Computed values

At the optB88-vdW//r2SCAN+rVV10 level, the reaction O-H* + Ru(EtCp)(dmpd) → O-Ru(EtCp)* + Hdmpd (Ru(EtCp)(dmpd) = (2,4-dimethylpentadienyl)(ethylcyclopentadienyl)ruthenium) at a full inhibitor layer of (dimethylamino)trimethylsilane (bound by SiMe3(NMe2) + H* → SiC3H9* + C2H7N; 2.8 per nm²), less one molecule per cell, on amorphous SiO<sub>2</sub> surface with an OH density of 4.1 nm⁻² (supercell area of 1.45 nm²) (remark: not checked against measurements; one patch of a glass that a learned potential made; the slab has a lower form) shows a final-state energy with products adsorbed, relative to reactants at infinite separation of -0.28 eV and a ΔE<sub>rxn</sub> (separated reactants → separated products) of 1.09 eV.
According to RPBE//r2SCAN+rVV10, the reaction SiH3(g) + H* → SiH4(g) (abstraction by a radical) at a surface Ge atom next to Si on hydrogen-covered silicon (001) 2×1 surface (surface supercell of 2.36 nm²) (remark: not checked against measurements) has a ΔE<sub>rxn</sub> from the separated reactants to the separated products of -0.86 eV, an energy of the adsorbed products relative to the separated reactants, before desorption of -0.69 eV and a desorption energy of the gas-phase product of -0.17 eV.
According to rev-vdW-DF2//r2SCAN+rVV10, the etch step (*N)2(*NH)Si(NH2) + HF(g) + HF(g) → (*N)(*NH)SiF(NH2) + *NH + HF(g) (HF breaking the Si-N back bond (to *N), with a second HF as the proton's relay) on amorphous Si<sub>3</sub>N<sub>4</sub> surface terminated with 4.3 NH<sub>2</sub> and 4.3 NH per nm² (at the Si atom initially coordinated to four N atoms at 1.71, 1.71, 1.81 and 1.85 Å, breaking the 1.81 Å bond, 1.16 nm² supercell) (remark: not checked against measurements; its edge-sharing tetrahedra may be unusually reactive; one patch of a glass that a learned potential made; one site of one small amorphous model; the surface is metastable, as it has a lower form) has a ΔE (separated reactants → separated products) of -0.94 eV and a reaction energy before product desorption (relative to isolated reactants) of -1.48 eV.
At the optB88-vdW//rev-vdW-DF2 level, the loss of one H atom from a ligand of adsorbed Ir(acac)2 yielding Ir(CH<sub>3</sub>C(O)CC(CH<sub>3</sub>)O)(acac)* and H* on Ir(211) (acac: acetylacetonate) (remark: this method puts whole depositions too far uphill) shows a surface reaction energy ΔE, each adsorbate in its own cell of -0.56 eV.
According to RPBE//rev-vdW-DF2, the reaction TiI4* + AlCl2* → AlCl2I* + TiI3* on Al-terminated Al3Ti(110) (remark: this method puts whole depositions too far uphill) has a surface reaction energy ΔE, each adsorbate in its own cell of -0.18 eV.
At the rev-vdW-DF2 level, scission of surface-bound CCHCHCC into surface-bound CCHCHC and a carbon adatom on Rh(211) (remark: not checked against measurements) shows a surface reaction energy ΔE, each adsorbate in its own cell of -0.30 eV.
At the optB88-vdW//r2SCAN+rVV10 level, the reaction HfCp(NMe2)3 → C11H22HfN3* + H* (by C-H scission; HfCp(NMe2)3 = (cyclopentadienyl)tris(dimethylamido)hafnium) on clean ruthenium (0001) surface (supercell area of 1.01 nm²) (remark: not checked against measurements) shows a final-state energy with products adsorbed, relative to reactants at infinite separation of -3.07 eV.
According to rev-vdW-DF2, the reaction WOBr2* → WBr2* + O* on W(110) (remark: this method puts whole depositions too far uphill) has a surface reaction energy ΔE, each adsorbate in its own cell of -0.92 eV.